Computed values

| formula | system | functional | remark | thermodynamic threshold energy at 0 K [eV] |
|---|---|---|---|---|
| ionizing collision of an electron with a free InH(NH$_3$) molecule producing In(NH$_3$) + H⁺ + 2e | - | ωB97M-V//ωB97X-D3(BJ) | not checked against measurements | 16.05 |
| gas-phase dissociative ionization e⁻ + SnMeCl → SnCl + CH3⁺ + 2 e⁻ | - | B2GP-PLYP-D3(BJ)//ωB97X-D3(BJ) | not checked against measurements | 12.10 |
| ion-pair dissociation channel e⁻ + C$_2$F$_6$ → CF$_3$⁻ + CF$_3$⁺ + e⁻ (gas phase) | parent molecule: hexafluoroethane | PBE0-D3(BJ)//ωB97X-D3(BJ) | not checked against measurements | 11.49 |
| gas-phase dissociative ionization e⁻ + SiMeI → SiMe⁺ + I + 2 e⁻ | - | CCSD(T)//ωB97X-D3(BJ) | not checked against measurements | 10.02 |
| gas-phase electron-impact dissociative ionization e + VO(OH) → VO⁺ + OH + 2e | - | B2GP-PLYP-D3(BJ)//ωB97X-D3(BJ) | not checked against measurements | 11.69 |
| the gas-phase dissociative ionization e⁻ + PCl2(NCO) → PCl(NCO)⁺ + Cl + 2 e⁻ | - | ωB97M-V//ωB97X-D3(BJ) | not checked against measurements | 11.41 |
| dissociative attachment process e + WHCl$_2$ → H + WCl$_2$⁻ in the gas phase | - | B2GP-PLYP-D3(BJ)//ωB97X-D3(BJ) | not checked against measurements; a ground state's spin is unsure | 0.91 |
| process e⁻ + C$_2$F$_5$COF → C$_2$F$_5$⁻ + FCO (DEA, gas phase) | parent molecule: pentafluoropropionyl fluoride | r2SCAN-D4//ωB97X-D3(BJ) | not checked against measurements | 1.79 |
| CHCC⁺ + CH⁻ channel in the electron-impact ion-pair dissociation of gas-phase C$_4$H$_2$ | parent molecule: butadiyne | CCSD(T)//ωB97X-D3(BJ) | not checked against measurements | 16.58 |
| electron-impact dissociative attachment of ReO$_2$F gas forming ReO$_2$ and F⁻ | - | CCSD(T)//ωB97X-D3(BJ) | not checked against measurements; some of this molecule's thresholds have a large triples correction | 2.69 |
| ionizing collision of an electron with a free BF$_2$(OH) molecule producing BF(OH) + F⁺ + 2e | - | ωB97M-V//ωB97X-D3(BJ) | not checked against measurements | 24.72 |
| gas-phase dissociative electron attachment e⁻ + Al(allyl)3 → Al(allyl)2⁻ + allyl | - | r2SCAN-D4//ωB97X-D3(BJ) | not checked against measurements | 1.17 |
| gas-phase dissociative electron attachment e⁻ + MoCl2(OEt) → MoCl(OEt) + Cl⁻ | - | ωB97M-V//ωB97X-D3(BJ) | not checked against measurements | 0.66 |
| process e⁻ + Ru(CO)$_2$(PH$_3$) → Ru(CO)(PH$_3$)⁻ + CO (DEA, gas phase) | - | ωB97M-V//ωB97X-D3(BJ) | not checked against measurements | 0.84 |
| gas-phase dissociative ionization e⁻ + Me2S2 → SMe⁺ + SMe + 2 e⁻ | parent molecule: dimethyl disulfide | r2SCAN-D4//ωB97X-D3(BJ) | not checked against measurements | 11.71 |
| gas-phase ion-pair formation e⁻ + InEt2Cl → InEtCl⁻ + C2H5⁺ + e⁻ | - | PBE0-D3(BJ)//ωB97X-D3(BJ) | not checked against measurements | 8.49 |